- CaSnTeO6 (space group P312), (11-20) surface, 7.9 Å film: PBEsol electron affinity 5.56 eV